{"formula": "Zr2TiPtSi4", "sg": "Pm", "xc": "WC", "density of states N(E) averaged over approximately E_F ± 0.4 eV [states/eV per atom]": 0.549}
{"formula": "(0001) HfZr3 surface", "sg": "P63/mmc", "case": "10.2 Å film", "xc": "PET-MAD-S 1.6 (machine-learned potential)", "surface energy per unit area [J/m^2]": 1.86}